Computed values

Compound & Case & Theory & Remark & Mean ICOHP of the intact back bonds to Nb before the modification (surface Nb bonded to 1 N of the added atoms) [eV] & Mean ICOHP of the intact back bonds to Nb after the modification (surface Nb bonded to 1 N of the added atoms) [eV] \\
\hline
initially bare Nb(110), after adsorbing 3.3 N per nm² & 0.92 nm² cell & r2SCAN+rVV10 & from a provisional projection & -1.99 & -1.75 \\